Computed values

ordered W0.5Mo0.5N [R3, No. 146], ε_biax = +2.4% in the (11-20) plane
functional: r2SCAN
density of states within about 0.4 eV of the Fermi level: 0.467 states/eV per atom

Sn2V [Fddd, No. 70]
functional: WC
density of states within about 0.4 eV of the Fermi level: 0.691 states/eV per atom

CMo [P63/mmc, No. 194], same cell size and shape as MoN
functional: vdW-DF
remark: doubtful: the average over energy may be far from the value at the Fermi level itself, and can even change the other way
density of states within about 0.4 eV of the Fermi level: 0.353 states/eV per atom

Ba4O12SbScTa2 [P4/mmm, No. 123], +2% axial strain in the [110] direction
functional: r2SCAN
density of states within about 0.4 eV of the Fermi level: 0.126 states/eV per atom

Ag3In8Ni [C2, No. 5], -1% axial strain in the [001] direction
functional: PBEsol
remark: doubtful
density of states within about 0.4 eV of the Fermi level: 0.368 states/eV per atom

CoMnV2O7 [C2], +3% uniaxial strain along [010]
functional: PBEsol
density of states within about 0.4 eV of the Fermi level: 0.503 states/eV per atom
spin polarisation near the Fermi level: -49.17 %
largest spin moment on one atom: 3.690 μB
energy relative to the unstrained cell: 2.019 meV/atom
uniaxial stress, positive in tension: 2.009 GPa

CHf3N5Nb3 [P4mm, No. 99]
functional: rev-vdW-DF2
density of states within about 0.4 eV of the Fermi level: 0.384 states/eV per atom

InAg3O2 [Cmme], at 4 GPa
functional: r2SCAN
density of states within about 0.4 eV of the Fermi level: 0.154 states/eV per atom

WS2 [Fd-3m]
functional: r2SCAN
density of states within about 0.4 eV of the Fermi level: 0.498 states/eV per atom
shear modulus (Hill average): 54.68 GPa
Young's modulus (Hill average): 134.9 GPa
elastic constant C11: 150.9 GPa
elastic constant C12: 50.95 GPa
elastic constant C44: 58.05 GPa
measured: WS2 (P63/mmc): Young's modulus = 302.4 GPa (monolayer)

SiV [F-43m, No. 216]
functional: PBE
density of states within about 0.4 eV of the Fermi level: 1.349 states/eV per atom
spin polarisation near the Fermi level: 42.06 %
largest spin moment on one atom: 0.608 μB
energy relative to the Cmmm structure: 1315 meV/atom

YInSnMoS8 [I-4m2], on the lattice of YInGeMoS8
functional: PBEsol
remark: doubtful
density of states within about 0.4 eV of the Fermi level: 0.178 states/eV per atom

murdochite-type Ni6MnO8 [Fm-3m]
functional: PBE
remark: not the ground state
density of states within about 0.4 eV of the Fermi level: 0.452 states/eV per atom
spin polarisation near the Fermi level: -13.32 %
largest spin moment on one atom: 2.429 μB

Al2Cu9Ru [P-3m1, No. 164], under 2.5 GPa pressure
functional: PBEsol
density of states within about 0.4 eV of the Fermi level: 0.470 states/eV per atom

CdGeS2 [I4/mcm, No. 140], same cell size and shape as CdSnS2
functional: PBE
remark: doubtful: it relaxed to a cell whose proportions differ from the given one's by over 8%
density of states within about 0.4 eV of the Fermi level: 0.332 states/eV per atom

CoRu3Si8 [Pmmm, No. 47]
functional: PBEsol
density of states within about 0.4 eV of the Fermi level: 0.383 states/eV per atom

ordered W0.75Mo0.25 [C2/m, No. 12], Immm ordered phase
functional: PBEsol
density of states within about 0.4 eV of the Fermi level: 0.520 states/eV per atom
energy relative to the P2/m order: -2.133 meV/atom

BiGaGeTe4 [P2, No. 3], same cell size and shape as GeBiSbTe4
functional: LDA
density of states within about 0.4 eV of the Fermi level: 0.392 states/eV per atom

N6Nb2V3Zr [P3m1, No. 156], +1% axial strain in the [0001] direction
functional: RPBE
density of states within about 0.4 eV of the Fermi level: 0.419 states/eV per atom
energy relative to the unstrained cell: 1.613 meV/atom
uniaxial stress, positive in tension: 5.283 GPa

MoTe4Ti [C2/m, No. 12], -1% axial strain in the [010] direction
functional: rev-vdW-DF2
density of states within about 0.4 eV of the Fermi level: 0.742 states/eV per atom
energy relative to the unstrained cell: 0.720 meV/atom
uniaxial stress, positive in tension: -0.694 GPa

In3Al3NSb5 [P3m1]
functional: rev-vdW-DF2
density of states within about 0.4 eV of the Fermi level: 0.163 states/eV per atom

NbSi2Zr [Pm, No. 6]
functional: PBE
density of states within about 0.4 eV of the Fermi level: 0.457 states/eV per atom

Ge2Mo [Pnma, No. 62]
functional: PBEsol
density of states within about 0.4 eV of the Fermi level: 0.144 states/eV per atom

Ni4Pt3 [Cm, No. 8], spin-paired calculation
functional: r2SCAN
remark: doubtful
density of states within about 0.4 eV of the Fermi level: 1.799 states/eV per atom

N6Nb2Ti3V [Amm2, No. 38]
functional: rev-vdW-DF2
density of states within about 0.4 eV of the Fermi level: 0.464 states/eV per atom

Fe3Li2O8Te [P63mc, No. 186]
functional: r2SCAN
remark: doubtful: the cell isn't fully relaxed
density of states within about 0.4 eV of the Fermi level: 0.244 states/eV per atom
spin polarisation near the Fermi level: -98.88 %
largest spin moment on one atom: 4.008 μB

rhombohedral Bi
functional: r2SCAN
remark: doubtful
density of states within about 0.4 eV of the Fermi level: 0.138 states/eV per atom

ordered PtIn1.5Al0.5 [Cmmm, No. 65], -4.5% (001) biaxial strain, out-of-plane dimension fixed
functional: PBEsol
density of states within about 0.4 eV of the Fermi level: 0.355 states/eV per atom
mean in-plane stress, positive in tension: -14.64 GPa

Al12MoNbTi2 [Pmmm, No. 47], ε_biax = -1.5% in the (100) plane
functional: PW91
density of states within about 0.4 eV of the Fermi level: 0.309 states/eV per atom

N8Si3Zr3 [R-3m, No. 166]
functional: PBEsol
density of states within about 0.4 eV of the Fermi level: 0.091 states/eV per atom

HfSe8Sn3 [P-4m2, No. 115], under 4 GPa pressure
functional: PBE+D3(BJ)
remark: doubtful: the average over energy may be far from the value at the Fermi level itself, and can even change the other way
density of states within about 0.4 eV of the Fermi level: 0.235 states/eV per atom

Cd3S5SeZn3 [Pmm2, No. 25]
functional: PBE
remark: doubtful
density of states within about 0.4 eV of the Fermi level: 0.104 states/eV per atom

Al5AsInN5 [P3m1, No. 156], same cell size and shape as GaAl5N5As
functional: LDA
density of states within about 0.4 eV of the Fermi level: 0.142 states/eV per atom